Computed values

Formula & Symmetry & System & Functional & Remark & Excess energy over the bulk crystal (0 K) [eV/atom] & Excess energy per nominal surface area (0 K) [J/m²] \\
\hline
AlIr & No. 221 & freestanding [100]-oriented nanowire, 1.85 nm in diameter,, 60 atoms per unit cell, composition Al$_{30}$Ir$_{30}$ & DFT-r2SCAN & not checked against measurements & 0.449 & 2.48 \\